Simulation summary

optB88-vdW gives Nb<sub>2</sub>W<sub>2</sub>Te<sub>5</sub>Se<sub>3</sub> in Pm a theoretical bandgap of 0.0 eV.